DFT results

At the r2SCAN with HSE06 band edges level, Cdᵢ in CdBeSe₂ (space group #33) (Δμ at the growth limit of lowest defect ΔH_f) shows a defect formation energy E^f for a mid-gap Fermi level of 2.44 eV.

At the r2SCAN with HSE06 band edges level, Mn_Zn in tetragonal Sr₂ZnMoO₆ (Δμ at the growth limit of lowest defect ΔH_f) shows a defect formation energy E^f for a mid-gap Fermi level of -2.24 eV.